Computed values

| Crystal | Space group | System | Theory | Remark | Result |
|---|---|---|---|---|---|
| monoclinic Ca2GaPt2Sn3 | Cm | at 0.5 GPa | MACE-MPA-0 (machine-learned potential) | - | volume 22.2 Å^3/atom |
| tetragonal ordered In4.5Ga0.5Pb | P4/mmm | +1% biaxial strain in the (010) plane | PBEsol | - | computed band gap Eg 0.00 eV |
| tetragonal molybdenum monoboride | I41/amd | -3% uniaxial strain along [001] | optB88-vdW | - | D(E) averaged from about 0.2 eV below to about 0.2 eV above EF 0.335 states/eV per atom |
| orthorhombic CaCo2GaY | Imm2 | - | r2SCAN | - | volume 18.3 Å^3/atom |
| tetragonal AuIn2Pt11Sc2 | I4/mmm | - | LDA (VWN) | - | D(E) averaged from about 0.4 eV below to about 0.4 eV above EF 0.541 states/eV per atom |
| orthorhombic AlHf2N5TiW | Imm2 | +2% uniaxial strain along [010] | PET-OMat-S (machine-learned potential) | - | volume 10.5 Å^3/atom |
| trigonal BN2Sc | P3m1 | - | PET-MAD-S 1.6 (machine-learned potential) | - | formation enthalpy -0.86 eV/atom |
| monoclinic As4CrFe2Mo | Pm | - | HSE06 | - | formation enthalpy -0.21 eV/atom |
| tetragonal C5CuFeN6O | I4mm | -0.8% biaxial strain in the (110) plane | HSE06 | - | volume 19.6 Å^3/atom |
| orthorhombic Ca4HgSTe4 | Immm | - | GW (G0W0 from r2SCAN) | - | computed direct gap Eg,dir 1.723 eV |
| Ag2CdSiS4 | I-42m | - | LDA | doubtful: it includes the strain energy of another functional's geometry | formation enthalpy -0.51 eV/atom |
| tetragonal FeIn5Ni4 | P4/mmm | - | SevenNet-l3i5 (machine-learned potential) | - | bulk elastic modulus 122 GPa |